Calculated properties

crystal, space group, case, method, remark, result
orthorhombic Ti3TaC2Ge2, "Pmm2, No. 25", -0.8% uniaxial deformation along [001], r²SCAN, "doubtful: the average over energy may be far from the value at the Fermi level itself, and can even change the other way", density of states within about 0.2 eV of the Fermi level 0.533 states/eV per atom
Hf5ZrSn2Ge, Amm2, "+2.4% uniaxial strain along [010], other dimensions held", r²SCAN, -, "density of states within about 0.2 eV of the Fermi level 0.336 states/eV per atom; uniaxial stress, positive in tension 5.025 GPa"
orthorhombic Ni4Co3Fe, "Immm, No. 71", at the lattice parameters of FePt3Ni4, MS-B86bl, -, density of states within about 0.2 eV of the Fermi level 0.880 states/eV per atom; spin polarisation near the Fermi level -61.24 %; largest spin moment on one atom 3.070 μB
monoclinic ordered Ge0.5Si2.5C, "Pm, No. 6", -, r²SCAN, "doubtful: the k-mesh, or the interpolation on it, may be too coarse", density of states within about 0.2 eV of the Fermi level 0.178 states/eV per atom
tetragonal Zr3B2, "P4/mbm, No. 127", -, rev-vdW-DF2, -, density of states within about 0.2 eV of the Fermi level 1.032 states/eV per atom
orthorhombic BiAlTe, "Cmc21, No. 36", at the lattice parameters of AlBiSe, HSE06, -, density of states within about 0.2 eV of the Fermi level 0.179 states/eV per atom
IrPtNi2Al4, R-3m, -, AM05, -, density of states within about 0.2 eV of the Fermi level 0.408 states/eV per atom
L12 TiPt3, Pm-3m, -2% uniaxial strain along [110], vdW-DF3-opt2, doubtful, density of states within about 0.2 eV of the Fermi level 0.470 states/eV per atom; mean Fermi velocity 2.418 10⁵ m/s